DFT results

With r²SCAN, we obtain for Ruddlesden-Popper Sr2IrO4 an elongation ratio of the Wulff shape of 1, an equilibrium morphology flatness of 1.37, a surface area fraction of the dominant form on the equilibrium crystal shape of 42 %, a mean specific surface energy of the Wulff polyhedron of 0.91 J/m², an energy of formation of a 5 nm nanocrystal of -2.083 eV per atom and a particle sphericity from the Wulff construction of 0.87.

Calculations on V9Te8 (P1, no. 1) with r²SCAN+rVV10 yield an elongation ratio of the Wulff shape of 2.4, an equilibrium morphology flatness of 1.02, a surface area fraction of the dominant form on the equilibrium crystal shape of 38 %, a mean specific surface energy of the Wulff polyhedron of 0.58 J/m², an energy of formation of a 5 nm nanocrystal of -0.405 eV per atom and a particle sphericity from the Wulff construction of 0.79.

With r²SCAN, we obtain for cubic Ag3PO4 an elongation ratio of the Wulff shape of 1, an equilibrium morphology flatness of 1, a surface area fraction of the dominant form on the equilibrium crystal shape of 87 %, a mean specific surface energy of the Wulff polyhedron of 0.47 J/m², an energy of formation of a 5 nm nanocrystal of -1.171 eV per atom and a particle sphericity from the Wulff construction of 0.93.

With r²SCAN+rVV10, we obtain for Ag2MgSnSe4 (I-42m, no. 121) (remark: with most of the surface rearranged) an elongation ratio of the Wulff shape of 1, an equilibrium morphology flatness of 1.35, a surface area fraction of the dominant form on the equilibrium crystal shape of 43 %, a mean specific surface energy of the Wulff polyhedron of 0.45 J/m², an energy of formation of a 5 nm nanocrystal of -0.450 eV per atom and a particle sphericity from the Wulff construction of 0.91.

Calculations on Mg2V4B9 (Cmcm, no. 63) with r²SCAN yield an elongation ratio of the Wulff shape of 1.12, an equilibrium morphology flatness of 1.18, a mean specific surface energy of the Wulff polyhedron of 2.57 J/m², an energy of formation of a 5 nm nanocrystal of -0.341 eV per atom and a particle sphericity from the Wulff construction of 0.92.

With r²SCAN, we obtain for Fe5Ga3 (Cmmm, no. 65) an elongation ratio of the Wulff shape of 1.06, an equilibrium morphology flatness of 1.02, a surface area fraction of the dominant form on the equilibrium crystal shape of 61 %, a mean specific surface energy of the Wulff polyhedron of 1.59 J/m², an energy of formation of a 5 nm nanocrystal of 0.070 eV per atom and a particle sphericity from the Wulff construction of 0.93.

Calculations on CsLa4Ni9ZnGe10 (Cc, no. 9) with r²SCAN yield an elongation ratio of the Wulff shape of 1.01, an equilibrium morphology flatness of 3.3, a surface area fraction of the dominant form on the equilibrium crystal shape of 62 %, a mean specific surface energy of the Wulff polyhedron of 0.61 J/m², an energy of formation of a 5 nm nanocrystal of -0.457 eV per atom and a particle sphericity from the Wulff construction of 0.72.

With r²SCAN, we obtain for LuScO2 (R-3m, no. 166) an elongation ratio of the Wulff shape of 1.28, an equilibrium morphology flatness of 1, a surface area fraction of the dominant form on the equilibrium crystal shape of 73 %, a mean specific surface energy of the Wulff polyhedron of 1.06 J/m², an energy of formation of a 5 nm nanocrystal of -2.993 eV per atom and a particle sphericity from the Wulff construction of 0.87.